We ran r2SCAN on B on Ga's site next to Mn on Ga's site in wurtzite GaN in P63mc (charge 0, C1 symmetry, local vibrational mode: the 9th highest of 9, in a phonon gap) (remark: its lab check passed, but had no case like this) and found that its harmonic vibrational frequency shift on substituting ¹⁰B for the defect's ¹¹B is 2.0 cm⁻¹.
When interstitial carbon complexed with the oxygen interstitial in 4H-SiC (4H polytype, charge -2, C1 symmetry, local vibrational mode: the 3rd highest of 4 found about its light atoms, mainly a stretch of C-O) is calculated with r2SCAN (remark: may lie within the host's longitudinal optical band), the ¹²C→¹³C isotope shift of the harmonic frequency for the defect's C atom is -10.3 cm⁻¹ and the change in harmonic vibrational frequency upon ¹⁸O labeling of the ¹⁶O atom of the defect is -18.5 cm⁻¹.
When silver incorporated on the zinc sublattice complexed with sulfur incorporated on the oxygen sublattice in wurtzite ZnO (charge 0, nearly C3v symmetry, local vibrational mode: the highest of 3, mainly a stretch of Ag-S, in a phonon gap) is calculated with r2SCAN (remark: its lab check passed, but had no case like this), the isotopic shift of the harmonic frequency on replacing the defect's ³²S with ³⁴S is -8.1 cm⁻¹.
When magnesium incorporated on the gallium sublattice complexed with the lithium interstitial in zinc-blende GaAs (charge 0, C2v symmetry, local vibrational mode: the 4th highest of 6) is calculated with r2SCAN, the change in harmonic vibrational wavenumber on substituting ⁶Li for ⁷Li in the defect is 0.5 cm⁻¹ and the change in harmonic vibrational wavenumber when magnesium-26 replaces magnesium-24 in the defect center is -10.1 cm⁻¹.
We ran r2SCAN on Si on In's site next to a vacancy of In in zinc-blende InP in F-43m (charge -1, C1 symmetry, local vibrational mode: the 2nd highest of 7) (remark: a nearby empty level may soften the modes too much) and found that its ²⁸Si→³⁰Si isotope shift of the harmonic frequency for the defect's Si atom is -7.4 cm⁻¹.
When silicon incorporated on the hafnium sublattice complexed with interstitial oxygen in HfZrO4 in #7 (polar orthorhombic phase, Hf and Zr in alternate (001) planes, charge +2, at a 4-fold site of O, C1 symmetry, local vibrational mode: the 4th highest of 5, mainly a stretch of O-Si) is calculated with r2SCAN (remark: its lab check passed, but had no case like this), the ²⁸Si→³⁰Si isotope shift of the harmonic frequency for the defect's Si atom is -9.3 cm⁻¹ and the ¹⁶O → ¹⁸O isotope shift of the harmonic frequency for an O atom 1.64 Å from the defect Si atom is -22.4 cm⁻¹.
We ran r2SCAN on nitrogen incorporated on the phosphorus sublattice complexed with oxygen incorporated on the phosphorus sublattice in cubic GaP (charge 0, Cs symmetry, local vibrational mode: the 3rd highest of 5) and found that its harmonic wavenumber shift Δν for ¹⁵N-for-¹⁴N substitution at the defect's nitrogen atom is -13.3 cm⁻¹.
We ran r2SCAN on calcium incorporated on the zirconium sublattice complexed with nitrogen incorporated on the oxygen sublattice in monoclinic ZrO2 (charge +3, at a 3-fold site of O, C1 symmetry, local vibrational mode: the highest of 3, mainly a stretch of O-N) (remark: its lab check passed, but had no case like this; the structure may be metastable in r2SCAN) and found that its harmonic wavenumber shift Δν for ¹⁵N-for-¹⁴N substitution at the defect's nitrogen atom is -25.8 cm⁻¹ and its ¹⁶O → ¹⁸O isotope shift of the harmonic frequency for an O atom 1.24 Å from the defect N atom is -32.3 cm⁻¹.